formula  space group  case  method  remark  result
Cu5InSb  P4/mmm  -  GGA-PBEsol  -  density of states within about 0.2 eV of the Fermi energy 0.326 states/eV per atom
La2CoSn  R3m  -  r2SCAN+SOC  -  density of states within about 0.2 eV of the Fermi energy 0.901 states/eV per atom; mean Fermi velocity ⟨vF⟩ 2.317 10⁵ m/s
CGeSi6  R3m  -  LAK  -  density of states within about 0.2 eV of the Fermi energy 0.020 states/eV per atom
LaMo2B2N  I4/mmm  -  BLYP  -  density of states within about 0.2 eV of the Fermi energy 0.349 states/eV per atom
Pt3S2  R32  -  r²SCAN  -  density of states within about 0.2 eV of the Fermi energy 0.350 states/eV per atom
Pb2SiGe3  Cm  -  r2SCAN+SOC  -  density of states within about 0.2 eV of the Fermi energy 0.079 states/eV per atom
TaTiZnGa  I-4m2  -  r2SCAN+SOC  -  density of states within about 0.2 eV of the Fermi energy 0.545 states/eV per atom; mean Fermi velocity ⟨vF⟩ 4.452 10⁵ m/s
1T-titanium(IV) selenide  P-3m1  -  N12-SX  -  density of states within about 0.2 eV of the Fermi energy 0.097 states/eV per atom
CoCu7  Fm-3m  -  HSE12  not the ground state  density of states within about 0.2 eV of the Fermi energy 0.225 states/eV per atom; spin polarisation near the Fermi level 3.27 %; largest atomic spin magnetic moment 2.065 μB
CoAu2CuSn2  Immm  -1.5% uniaxial strain along [100]  GGA-PBEsol  not the ground state  density of states within about 0.2 eV of the Fermi energy 0.612 states/eV per atom; spin polarisation near the Fermi level -31.80 %; largest atomic spin magnetic moment 0.853 μB; ΔE vs. the undeformed cell 0.946 meV atom⁻¹; uniaxial normal stress (compression negative) -1.099 GPa
VRu3B  Pm-3m  -  HSE03+SOC  -  density of states within about 0.2 eV of the Fermi energy 0.383 states/eV per atom
tetragonal yttrium dicarbide  I4/mmm  -2% [110] uniaxial strain  GGA-PBEsol  -  density of states within about 0.2 eV of the Fermi energy 0.252 states/eV per atom; mean Fermi velocity ⟨vF⟩ 9.334 10⁵ m/s; ΔE vs. the undeformed cell 3.999 meV atom⁻¹; uniaxial normal stress (compression negative) -4.939 GPa
Zr2Si2TeSe  P4mm  biaxially strained by +1% in the (110) plane  GGA-PBEsol  -  density of states within about 0.2 eV of the Fermi energy 0.100 states/eV per atom; ΔE vs. the undeformed cell 2.500 meV atom⁻¹; average of the two in-plane principal stresses (tension taken as positive) 1.995 GPa
PdF3  R-3c  +3.6% shear strain between [1-100] and [11-20]  r²SCAN  -  density of states within about 0.2 eV of the Fermi energy 0.556 states/eV per atom; ΔE vs. the undeformed cell 0.841 meV atom⁻¹; shearing stress (τ) 0.574 GPa
D022 NbAl3  I4/mmm  -0.5% uniaxial strain along [100]  revTPSS  -  density of states within about 0.2 eV of the Fermi energy 0.161 states/eV per atom; mean Fermi velocity ⟨vF⟩ 2.918 10⁵ m/s; ΔE vs. the undeformed cell 0.284 meV atom⁻¹; uniaxial normal stress (compression negative) -1.099 GPa
ZrCoNiZn  F-43m  +1% [111] uniaxial strain  r²SCAN  -  density of states within about 0.2 eV of the Fermi energy 0.817 states/eV per atom; mean Fermi velocity ⟨vF⟩ 3.076 10⁵ m/s; ΔE vs. the undeformed cell 0.834 meV atom⁻¹; uniaxial normal stress (compression negative) 1.926 GPa
AuAg4Sn  C2/m  -  HSE  -  density of states within about 0.2 eV of the Fermi energy 0.218 states/eV per atom
Ga3P2Bi  P3m1  on the lattice of Ga3P2Sb  PBEsol+D3(BJ)  -  density of states within about 0.2 eV of the Fermi energy 0.187 states/eV per atom
titanium monoarsenide  P-6m2  biaxially strained by -3% in the (0001) plane  HSE12s  -  density of states within about 0.2 eV of the Fermi energy 0.203 states/eV per atom; spin polarisation near the Fermi level 15.71 %; largest atomic spin magnetic moment 0.698 μB; ΔE vs. the undeformed cell 21.58 meV atom⁻¹; average of the two in-plane principal stresses (tension taken as positive) -6.985 GPa
CaLa2Te3  P-3m1  -  rMS-RPBEl  -  density of states within about 0.2 eV of the Fermi energy 0.451 states/eV per atom
Ta2MoIr  Fm-3m  -  mBEEF  -  density of states within about 0.2 eV of the Fermi energy 0.689 states/eV per atom; mean Fermi velocity ⟨vF⟩ 4.537 10⁵ m/s
NbIr2Al  Fm-3m  -  GGA-PBEsol  -  density of states within about 0.2 eV of the Fermi energy 1.434 states/eV per atom; mean Fermi velocity ⟨vF⟩ 2.305 10⁵ m/s
CaF2-type cobalt disilicide  -  biaxially strained by +1% in the (111) plane  SCAN+rVV10  -  density of states within about 0.2 eV of the Fermi energy 0.326 states/eV per atom; mean Fermi velocity ⟨vF⟩ 7.795 10⁵ m/s; ΔE vs. the undeformed cell 2.748 meV atom⁻¹; average of the two in-plane principal stresses (tension taken as positive) 3.313 GPa
ZrNbGe2Sb2  P4mm  -  r2SCAN+SOC  -  density of states within about 0.2 eV of the Fermi energy 0.277 states/eV per atom
LaHf3  P-6m2  -  GGA-PBEsol  -  density of states within about 0.2 eV of the Fermi energy 1.055 states/eV per atom; mean Fermi velocity ⟨vF⟩ 2.671 10⁵ m/s; directionally averaged bare plasma frequency 3.580 eV; unscreened plasma energy in the basal plane 3.945 eV; ħω_p,c 2.706 eV; bulk resistivity × MFP, directional mean 15.02 10⁻¹⁶ Ω m²
Sr2Pd3  Immm  -  r²SCAN  -  density of states within about 0.2 eV of the Fermi energy 0.338 states/eV per atom; VRH shear modulus G 25.01 GPa; E_VRH 66.75 GPa; Poisson's ratio (Voigt–Reuss–Hill average) 0.335; polycrystalline longitudinal sound velocity 3.781 km/s; polycrystalline transverse sound velocity 1.886 km/s
Si3C  C2/m  biaxially strained by -1.5% in the (001) plane  r2SCAN-L  -  density of states within about 0.2 eV of the Fermi energy 0.247 states/eV per atom
NbCuB  P-62m  -  GGA-PBEsol  -  density of states within about 0.2 eV of the Fermi energy 0.469 states/eV per atom; VRH shear modulus G 149.0 GPa; E_VRH 371.8 GPa; c11 415.8 GPa; c12 144.0 GPa; c13 176.3 GPa
Mg2Y3Sc  P4/mmm  -  rMS-RPBEl  -  density of states within about 0.2 eV of the Fermi energy 1.412 states/eV per atom
MgSn2  C2/c  -  r²SCAN  -  density of states within about 0.2 eV of the Fermi energy 0.431 states/eV per atom; directionally averaged bare plasma frequency 7.096 eV; bulk resistivity × MFP, directional mean 10.44 10⁻¹⁶ Ω m²
BeZnSe2  R-3m  -  WC  -  density of states within about 0.2 eV of the Fermi energy 0.231 states/eV per atom; mean Fermi velocity ⟨vF⟩ 4.317 10⁵ m/s
WTi2C3  Cm  lattice fixed to that of WMo2C3  r²SCAN  -  density of states within about 0.2 eV of the Fermi energy 0.519 states/eV per atom; directionally averaged bare plasma frequency 2.400 eV; bulk resistivity × MFP, directional mean 20.52 10⁻¹⁶ Ω m²